{"formula": "diamond cubic Si", "case": "Mo_i, charge +1, spin 1/2, about C3v symmetry, nucleus: Si with 4 Si at 2.35 to 2.36 Å, 4.52 Å from the atom with the most spin, mean of 3 alike", "xc": "HSE06", "remark": "sensitive to the k-mesh; the isotropic part lacks core polarization", "isotropic ²⁹Si hyperfine coupling a [MHz]": -5.36, "axial ²⁹Si hyperfine coupling b (A∥ = a + 2b) [MHz]": -0.30}
{"formula": "4H-SiC", "case": "Zn_Si, 4H polytype, charge -1, spin 1/2, on the hexagonal site of Si, about Cs symmetry, nucleus: Si with 4 C at 1.86 to 1.90 Å, 1.86 Å from the atom with the most spin, mean of 2 alike", "xc": "HSE06", "remark": "the isotropic part lacks core polarization", "isotropic ²⁹Si hyperfine coupling a [MHz]": 26.5, "axial ²⁹Si hyperfine coupling b (A∥ = a + 2b) [MHz]": -0.71}